Calculated properties

Calculations on thermal ALD of RhSi on Si-terminated MnP-type RhSi(011) (axes b < a < c) from Rh(Me-amd)(CO)2, then SiH3N(CH3)2 (doses: 10 Pa for 2 s then 100 Pa for 10 s, with 5 s purges, Me-amd: N,N'-dimethylacetamidinate) with a mean-field microkinetic model on optB88-vdW//rev-vdW-DF2 (worse than guessing on published processes) (remark: this model missed its lab check; growth from the precursor alone may be false; the precursor already loosens a ligand as it lands; the model has no sink for the precursor's carbon, so any that stays limits growth; unlimited, CVD-like growth from an endless supply of gas, with solid C favoured) yield a net Rh growth per cycle (200 °C) of 3.0 atoms/nm² and a net Si growth per cycle (200 °C) of 3.9 atoms/nm².

With a mean-field microkinetic model on r2SCAN+rVV10//rev-vdW-DF2 (worse than guessing on published processes), we obtain for thermal ALD Rh on Rh(211), pulse sequence [RhCl(CO)2]2 → N2H4 (doses: 10 Pa for 2 s then 100 Pa for 10 s, with 5 s purges) (remark: this model missed its lab check; every site acts as a step edge in the model; the model has no sink for the precursor's carbon, so any that stays limits growth; the slab's lower magnetic state isn't used; unlimited, CVD-like growth from an endless supply of gas) a net Rh growth per cycle (300 °C) of 12 atoms/nm² and a net Rh growth per cycle (400 °C) of 360 atoms/nm².